DFT results

formula & system & theory & remark & E_seg relative to the most stable site in bulk Mo, averaged per solute atom (negative if bound) [eV] \\
\hline
S-decorated asymmetric Σ75 (3 -4 0)/(2 -11 10) grain boundary (52.2°) in bcc Mo & minimum-energy arrangement found, solute density 2.69 atoms nm⁻² & DFT (r2SCAN) & not checked against measurements & -2.98 \\